First-principles data

compound & case & method & remark & ΔE$_{rxn}$ for the ligand-uptake step [eV] \\
\hline
amorphous HfO2 with 6.7 F per nm² & reaction Hf(NMe2)* + F* + HNMe2(g) → Hf(NMe2)2* + HF(g) at a top Hf atom (originally bonded to 5 F and 1 O), 1.19 nm² cell & ωB97M-V//r2SCAN+rVV10 & not checked against measurements; one patch of a glass that a learned potential made; the surface is metastable, as it has a lower form & 0.77 \\
fluorinated α-Al2O3(0001), with 10.2 F per nm² & reaction AlI2* + F* + HI(g) → AlI3* + HF(g) at a top Al atom (originally bonded to 3 F and 3 O), in a rebuilt form of the surface, 1.37 nm² cell & ωB97M-V//r2SCAN+rVV10 & not checked against measurements; a state may be metastable; the starting site has a lower form; the surface has many rebuilt forms, and lower ones may exist & 1.41 \\
amorphous AlF3 & reaction Al* + F* + SiBr4(g) → AlBr* + SiFBr3(g) at a top Al atom (originally bonded to 5 F), 1.39 nm² cell & RPBE//r2SCAN+rVV10 & not checked against measurements; one site of one small amorphous model & -0.09 \\
HfF$_4$(100) carrying one additional HfF$_4$ formula unit & reaction Hf(CH3)* + F* + CH4(g) → Hf(CH3)2* + HF(g) at the added Hf atom (originally bonded to 6 F), cell area 1.52 nm² & RPBE//r2SCAN+rVV10 & not checked against measurements & 3.01 \\